First-principles data

GGA-PBEsol run on tetragonal FePt4PdSb (P4/mmm) finished: theoretical density = 15.52 g/cm3, nearest-neighbor distance averaged over all atoms = 2.701 Å, unit-cell parameter a = 3.898 Å, c lattice constant = 7.495 Å, average distance from the Sb site to its 8 nearest neighbors = 2.697 Å
r²SCAN run on tetragonal PbSnSe3 (P4/mbm) finished: theoretical density = 6.741 g/cm3, nearest-neighbor distance averaged over all atoms = 2.787 Å, unit-cell parameter a = 7.070 Å, c lattice constant = 5.547 Å, average distance from the Se site to its 2 nearest neighbors = 2.690 Å
r²SCAN run on tetragonal Rb5RhTeO2 (P4/mmm) finished: theoretical density = 3.747 g/cm3, nearest-neighbor distance averaged over all atoms = 2.639 Å, unit-cell parameter a = 5.706 Å, c lattice constant = 9.391 Å, average distance from the Te site to its 12 nearest neighbors = 3.901 Å
r²SCAN run on orthorhombic In3AlP2Sb2 (Amm2) finished: theoretical density = 4.891 g/cm3, nearest-neighbor distance averaged over all atoms = 2.572 Å
r²SCAN run on trigonal BaRhBiO6 (P-31c) finished: theoretical density = 6.193 g/cm3, nearest-neighbor distance averaged over all atoms = 2.057 Å, unit-cell parameter a = 5.439 Å, c lattice constant = 11.41 Å
r²SCAN run on orthorhombic Sc2NbSbO8 (Cmmm) finished: theoretical density = 5.023 g/cm3, nearest-neighbor distance averaged over all atoms = 1.996 Å, unit-cell parameter a = 6.623 Å, lattice parameter b = 6.848 Å, c lattice constant = 6.305 Å, average distance from the Nb site to its 6 nearest neighbors = 2.004 Å
r²SCAN run on Al2B4NAs5 (Cm) finished: theoretical density = 4.452 g/cm3, nearest-neighbor distance averaged over all atoms = 1.964 Å, unit-cell parameter a = 13.20 Å, lattice parameter b = 3.442 Å, c lattice constant = 8.308 Å, lattice parameter β (conventional cell) = 106.3 deg
r2SCAN+rVV10 run on hexagonal Ge3Sn2C3 (P-6m2) finished: theoretical density = 4.802 g/cm3, nearest-neighbor distance averaged over all atoms = 2.168 Å, unit-cell parameter a = 3.752 Å, c lattice constant = 13.93 Å, average distance from the Sn site to its 3 nearest neighbors = 2.166 Å
GGA-PBEsol run on Lu2SbO2 (I4/mmm) finished: theoretical density = 9.261 g/cm3, nearest-neighbor distance averaged over all atoms = 2.414 Å, unit-cell parameter a = 3.742 Å, c lattice constant = 12.90 Å, average distance from the Lu site to its 4 nearest neighbors = 2.168 Å
r²SCAN run on hexagonal ZrPdGa (P63/mmc) finished: theoretical density = 8.707 g/cm3, nearest-neighbor distance averaged over all atoms = 2.701 Å, unit-cell parameter a = 4.511 Å, c lattice constant = 5.786 Å, average distance from the Pd site to its 3 nearest neighbors = 2.605 Å
r2SCAN+rVV10 run on Ga2B4N5As (P3m1) finished: theoretical density = 4.307 g/cm3, nearest-neighbor distance averaged over all atoms = 1.799 Å, unit-cell parameter a = 2.653 Å, c lattice constant = 20.72 Å, average distance from the As site to its 3 nearest neighbors = 2.024 Å
r²SCAN run on Cs2Rb2Cu2PAs (Pm) finished: theoretical density = 4.337 g/cm3, nearest-neighbor distance averaged over all atoms = 2.899 Å, unit-cell parameter a = 6.205 Å, lattice parameter b = 6.212 Å, c lattice constant = 7.131 Å, lattice parameter β (conventional cell) = 111.1 deg
HSE run on MgC4O4 (I41/amd) finished: theoretical density = 2.209 g/cm3, nearest-neighbor distance averaged over all atoms = 1.328 Å, unit-cell parameter a = 6.258 Å, c lattice constant = 10.47 Å, average distance from the Mg site to its 4 nearest neighbors = 2.027 Å
r²SCAN run on trigonal InB2P2Sb (P3m1) finished: theoretical density = 4.841 g/cm3, nearest-neighbor distance averaged over all atoms = 2.170 Å, unit-cell parameter a = 3.691 Å, c lattice constant = 9.308 Å, average distance from the In site to its 4 nearest neighbors = 2.461 Å
HSE06+D3 run on triclinic C28H26Sn2 (P-1) finished: theoretical density = 1.653 g/cm3, nearest-neighbor distance averaged over all atoms = 1.186 Å, unit-cell parameter a = 5.908 Å, lattice parameter b = 6.775 Å, c lattice constant = 16.81 Å, average distance from the Sn site to its 4 nearest neighbors = 2.130 Å
r2SCAN+D3(BJ) run on tetragonal Si3GeO8 (I-42m) finished: theoretical density = 3.696 g/cm3, nearest-neighbor distance averaged over all atoms = 1.652 Å, unit-cell parameter a = 4.070 Å, c lattice constant = 15.45 Å, average distance from the O site to its 2 nearest neighbors = 1.673 Å